Calculated properties

At the r²SCAN+rVV10 level, MgLa2ZrO6 (space group R-3) (+1.5% biaxial strain in the (0001) plane, other dimensions held) shows an electron effective mass of 2.10 mₑ. According to mTASK, IrLiSnTi (space group F-43m) (remark: doubtful) has an electron effective mass of 1.47 mₑ. According to HSE06, Ca4GeSnTe6 (space group C2/m) (remark: doubtful) has an electron effective mass of 0.13 mₑ. At the PBEsol level, Cd4SSe2Te (space group Pmm2) (at 2 GPa) shows an electron effective mass of 0.06 mₑ. According to rVV10, C10H12P2O4 (space group P-1) (at 0.5 GPa) has an electron effective mass of 1.55 mₑ. According to r²SCAN, CsTe4TlY2 (space group P-6m2) (+2.4% biaxial strain in the (0001) plane) has an electron effective mass of 0.58 mₑ. According to r²SCAN, Cd4OS3 (space group Pmn21) (-3% uniaxial strain along [100]) has an electron effective mass of 0.14 mₑ. According to HSE06+D3, Ga4TeS3 (space group Pm) (+2.25% shear strain between [100] and [010]) has an electron effective mass of 0.24 mₑ. At the HSE06 level, rock-salt ZnO (space group Fm-3m) (-0.5% uniaxial strain along [111]) shows an electron effective mass of 0.23 mₑ. Experimentally, unstrained ZnO (hexagonal (C6v), P63mc) has an electron mass of 0.28 m_e (single crystal). According to HSE06, GeLi2MgS4 (space group I-42m) (remark: doubtful) has an electron effective mass of 0.57 mₑ. At the SCAN+rVV10 level, Pb4SeSnTe4 (space group I4/mmm) shows an electron effective mass of 0.20 mₑ. At the rVV10 level, C14Cl8S2 (space group P2_1/c) shows an electron effective mass of 1.70 mₑ.